We ran TASK on a regular As-As bond with added H near the interface of Al2O3 on As-terminated In0.5Ga0.5As(001) (1.2 Å into the In0.5Ga0.5As from interface 1, the upper As-terminated (001) face of In0.5Ga0.5As against Al2O3) (remark: one site in one model; one charge is only metastable; includes a wider rearrangement of the stack; the same calculation in HSE06 missed its lab check) and found that its +2/+1 CTL relative to the In0.5Ga0.5As VBM is -1.16 eV.